Simulation summary

r²SCAN+rVV10 predicts that (tert-butylimido)tris(dimethylamido)tantalum adsorbed on bare Ru(0001) slab (1.01 nm² cell) (remark: crowded by its periodic images) has a molecular adsorption energy (negative if bound) of -4.02 eV. HSE06-D3(BJ)//r²SCAN+rVV10 gives (cyclopentadienyl)trimethoxohafnium adsorbed on amorphous WO3 with an OH density of 4.1 nm⁻², as a model of native W oxide (1.46 nm² cell) (remark: not checked against measurements; a structure isn't fully relaxed; one patch of a glass that a learned potential made; the adsorbed molecule has a nearly broken bond) a molecular adsorption energy (negative if bound) of -1.66 eV. optB88-vdW//r²SCAN+rVV10 predicts that MoO2Br2 adsorbed on a full inhibitor layer of acetic acid (bound by AcOH + OH* → C2H3O2* + H2O; 3.4 per nm²) on amorphous SiO2 with 4.1 OH per nm² (1.45 nm² cell) (remark: not checked against measurements; one patch of a glass that a learned potential made; the slab has a lower form) has a molecular adsorption energy (negative if bound) of -0.91 eV. r²SCAN+rVV10 predicts that MoCl5 adsorbed on a full inhibitor layer of acetylacetone (enol) (bound by Hacac → C5H7O2* + ½ H2; 3.3 per nm²), less one molecule per cell, on bare Mo(110) (1.54 nm² cell) (remark: not checked against measurements) has a molecular adsorption energy (negative if bound) of -3.76 eV. rev-vdW-DF2//r²SCAN+rVV10 gives MoCl5 adsorbed on a full inhibitor layer of butanethiol (bound by BuSH → C4H9* + S* + ½ H2; 2.7 per nm²) on bare W(110) slab (1.48 nm² cell) (remark: not checked against measurements; the inhibitors move aside, over an unknown barrier) a molecular adsorption energy (negative if bound) of -4.25 eV. r²SCAN+rVV10 predicts that dicarbonyl(cyclopentadienyl)(ethyl)ruthenium adsorbed on a full inhibitor layer of acetylacetone (enol) (bound by Hacac + NH2* → C5H7O2* + NH3; 3.4 per nm²) on a-Si3N4 with 4.3 NH2/nm² and 4.3 NH/nm² (1.16 nm² cell) (remark: not checked against measurements; one patch of a glass that a learned potential made; the slab has a lower form) has a molecular adsorption energy (negative if bound) of -0.67 eV. rev-vdW-DF2//r²SCAN+rVV10 predicts that H2 adsorbed on Cu2O(100) with 5.6 bridging OH per nm² (a model of copper's native oxide), carrying the product of O-H* + MoCl5 → O-MoCl4* + HCl (1.43 nm² cell) (remark: not checked against measurements) has a molecular adsorption energy (negative if bound) of -0.03 eV. optB88-vdW//r²SCAN+rVV10 predicts that WCl5 adsorbed on amorphous Al2O3 film surface with an areal OH density of 7.2/nm² (1.11 nm² cell) (remark: not checked against measurements; includes a surface proton's move; one patch of a glass that a learned potential made; the adsorbed molecule has a nearly broken bond; the slab has a lower form) has a molecular adsorption energy (negative if bound) of -2.13 eV. r²SCAN+rVV10 gives tetrakis(dimethylamido)hafnium adsorbed on a full inhibitor layer of (dimethylamino)trimethylsilane (bound by SiMe3(NMe2) + H* → SiC3H9* + C2H7N; 2.5 per nm²), less one molecule per cell, on amorphous HfO2 film surface with an areal OH density of 6.7/nm² (1.19 nm² cell) (remark: not checked against measurements; one patch of a glass that a learned potential made) a molecular adsorption energy (negative if bound) of -1.04 eV. r²SCAN+rVV10 predicts that tricarbonyl(trimethylenemethane)ruthenium adsorbed on a full inhibitor layer of butylphosphonic acid (bound by BuPO3H2 → PC4H10O3* + H*; 3.8 per nm²) on clean C54-TiSi2(001) surface (1.57 nm² cell) (remark: not checked against measurements; the slab has a lower form) has a molecular adsorption energy (negative if bound) of -0.73 eV. rev-vdW-DF2//r²SCAN+rVV10 predicts that bis(ethylcyclopentadienyl)ruthenium adsorbed on a full inhibitor layer of HCOOH (bound by HCOOH → CHO2* + ½ H2; 5.6 per nm²), less one molecule per cell, on clean (100) surface of TiN (1.78 nm² cell) (remark: not checked against measurements) has a molecular adsorption energy (negative if bound) of -0.77 eV. optB88-vdW//r²SCAN+rVV10 predicts that GeH4 adsorbed on dimerized Si(100)-(2×1) surface saturated with one H atom per dimer atom (1.18 nm² cell) (remark: not checked against measurements) has a molecular adsorption energy (negative if bound) of -0.27 eV. HSE06-D3(BJ)//r²SCAN+rVV10 predicts that tricarbonyl(trimethylenemethane)ruthenium adsorbed on a full inhibitor layer of butanethiol (bound by BuSH + OH* → C4H9S* + H2O; 5.2 per nm²), less one molecule per cell, on amorphous InGaZnO4 with 6.9 OH per nm² (1.16 nm² cell) (remark: not checked against measurements; one patch of a glass that a learned potential made; the slab has a lower form) has a molecular adsorption energy (negative if bound) of -0.49 eV. r²SCAN+rVV10 predicts that bis(ethylcyclopentadienyl)ruthenium adsorbed on a full inhibitor layer of ethanethiol (bound by EtSH → C2H5S* + ½ H2; 6.1 per nm²), less one molecule per cell, on bare Cu(111) slab (1.48 nm² cell) (remark: not checked against measurements) has a molecular adsorption energy (negative if bound) of -0.79 eV. r²SCAN+rVV10 gives methylsilane adsorbed on dimerized Ge(100)-(2×1) surface saturated with one H atom per dimer atom (1.28 nm² cell) (remark: not checked against measurements) a molecular adsorption energy (negative if bound) of -0.25 eV.